DFT results

| compound | space group | case | functional | density of electronic states g(E) within roughly 0.4 eV on either side of the Fermi level [states/eV per atom] |
|---|---|---|---|---|
| V3S2Te4 | P3m1 | no spin | v2-sregTM | 0.904 |